Calculated properties

* adsorbed CH2C(C)CCHCHC(C)CCHO on Ru(0001): r2SCAN+rVV10//rev-vdW-DF2 (remark: the same calculation in rev-vdW-DF2 missed its lab check) formation energy (against CH4(g), H2O(g) and H2(g)) 11.82 eV
* Mo(C2H5) adsorbed on Mo(110): rev-vdW-DF2 (remark: this method missed its lab check) formation energy (against Mo(s), CH4(g) and H2(g)) 1.88 eV